First-principles data

Compound & Symmetry & Method & Formation energy [eV per atom] \\
\hline
PbZnTiS4 & R3m & PBE+D3(BJ) & -0.8 \\